{"compound": "cesium uranium oxide (CsU₂O₆)", "space_group": "P1̄, no. 2", "measured": "Cs2U4O12 (phase not stated): formation enthalpy = -5571.8 kJ/mol (298.15 K)", "method": "r²SCAN+U", "formation energy per atom [eV/atom]": -3.19}
{"compound": "tricalcium diarsenide", "space_group": "P3̄m1, no. 164", "method": "r²SCAN+rVV10", "formation energy per atom [eV/atom]": -1.36}
{"compound": "Ba3SrAg4", "space_group": "Pmm2", "method": "r2SCAN meta-GGA", "formation energy per atom [eV/atom]": -0.26}
{"compound": "BaLa₂Ir intermetallic", "space_group": "R3m, no. 160", "method": "r2SCAN meta-GGA", "formation energy per atom [eV/atom]": -0.50}
{"compound": "Sr₂PtGa₂ intermetallic", "space_group": "C2/m, no. 12", "method": "r2SCAN meta-GGA", "formation energy per atom [eV/atom]": -0.71}
{"compound": "ZrNiAg", "space_group": "P4/nmm", "method": "r2SCAN meta-GGA", "formation energy per atom [eV/atom]": -0.24}
{"compound": "KSbCl₆", "space_group": "C2/c, no. 15", "method": "r²SCAN+rVV10", "formation energy per atom [eV/atom]": -1.33}
{"compound": "Zr4C2BiS", "space_group": "P-6m2", "method": "r2SCAN meta-GGA", "formation energy per atom [eV/atom]": -1.15}